With PBE, we obtain for ZrTiSi₂ (Pmn2₁, #31) an electronic density of states near the Fermi level (within about 0.2 eV) of 0.285 states/eV per atom.